DFT results

* Ge₇C [Pmm2, No. 25], germanium-site aluminum (site 1 of 5), 1 in 56: DFT (PBEsol) electronic density of states near the Fermi level (within about 0.4 eV) 0.103 states/eV per atom
* SrCoAsO6 [P312]: hybrid DFT (HSE06) lattice constant a 4.857 Å, length of lattice vector c 5.411 Å
* W2SSe2Te [P3m1], neutral Se-on-W antisite (next to 3 S and 3 Se), 24-atom cell, from the pure elements: mBEEF (remark: doubtful: it includes the strain energy of another functional's geometry) defect formation enthalpy ΔHf 5.1 eV
* Sr₂Fe₂OSe₂F₂ [I4/mmm, No. 139], neutral iron vacancy, 36-atom cell: hybrid DFT (HSE06) electronic density of states near the Fermi level (within about 0.4 eV) 0.004 states/eV per atom, total magnetization of the cell 30 μB, maximum local spin moment 3.906 μB
* D019 WIr₃, (101̄1) surface, 16.1 Å film: hybrid DFT (HSE06) electronic density of states near the Fermi level (within about 0.2 eV) 0.536 states/eV per atom
* Hf₆NbC₇ [R3̄m, No. 166], neutral carbon vacancy (site 1 of 4), 42-atom cell, from the pure elements: DFT (r2SCAN) defect formation enthalpy ΔHf 0.8 eV
* CrRuIr₆ [P4/mmm, No. 123], ruthenium-site cobalt, 1 in 4: DFT (r2SCAN) lattice constant a 5.392 Å, length of lattice vector c 3.816 Å, ⟨dNN⟩ (dopant site, 12-fold coordination) 2.703 Å, ΔV_atom/V_atom -0.502 %
* K₅AuBi₂ [R3̄m, No. 166], potassium-site sodium (next to 6 Bi and 8 K), 1 in 20: PBEsol+D3(BJ) (remark: doubtful: it includes the strain energy of another functional's geometry) substitutional energy 0.4 eV
* Ni₄Au₂CuAgPb₈ [C2/m, No. 12]: hybrid DFT (HSE06) calculated electronic band gap 0.0 eV
* PdPtNi₃ [Pm, No. 6]: EAM (force field) bulk modulus B 184 GPa
* Ba₃TiFe₂O₉ [P3̄m1, No. 164], neutral iron vacancy, 30-atom cell: hybrid DFT (HSE06) total magnetization of the cell 10 μB, maximum local spin moment 3.026 μB
* Sc4Rh2CoPd [R-3m], neutral Co-on-Pd antisite, 32-atom cell: DFT (r2SCAN) (remark: doubtful: the cells may be in different spin or electronic states, so their differences needn't come from the stated change) electronic density of states near the Fermi level (within about 0.4 eV) 0.432 states/eV per atom, total magnetization of the cell 3.846 μB